Computed values

r²SCAN ΔSCF on r²SCAN+rVV10 geometries run on bare non-crystalline HfO2, surface Hf atom (bonded to 5 O; 0.8 Å below the surface's top heavy atom) (remark: its lab check passed, but had no case like this; one small patch, and a learned potential made the glass; less sure for a transition metal in a compound) finished: core-level Hf 4f7/2 binding-energy shift (relative to the substrate's own line) = -0.46 eV, initial-state part of the Hf 4f7/2 shift (relative to the substrate's own line) = -0.67 eV, final-state (screening) part of the Hf 4f7/2 shift (relative to the substrate's own line) = 0.21 eV